At the PBE0 level, AlGa$_{2}$In$_{9}$Se$_{9}$Te$_{3}$ [P31m, trigonal] (remark: doubtful: it includes the strain energy of another functional's geometry) shows a ΔH$_{mix}$ relative to In$_{3}$GaTeSe$_{3}$ (P3m1) and In$_{3}$AlTeSe$_{3}$ (P3m1) of -0.547 meV atom⁻¹.